First-principles data

reaction Rh(MeCp)(chd)* → Rh(chd)* + (MeCp)* on Rh(211) precovered with 7.9 NH per nm², 1.78 nm² cell, chd: 1,3-cyclohexadiene | RPBE//rev-vdW-DF2 (remark: getting through the layer probably has a higher barrier) | transition-state energy referenced to the vapour-phase reactant: 2.62 eV